Nb5 Ni2 [I4/mmm, tetragonal], under 8 GPa pressure | DFT-HSE06 | calculated E$_{g}$: 0.00 eV
CuVF6 [R-3] | PBEsol+U (remark: doubtful) | m$_{e}$*: 2.39 m0